Simulation summary

1. NH2 adsorbed on Ru(0001) precovered with 2.0 tmm per nm², 1.02 nm² cell, tmm: trimethylenemethane: rev-vdW-DF2 shortest bond from adsorbate N to surface Ru 2.12 Å, N-H bond length within the adsorbate 1.02 Å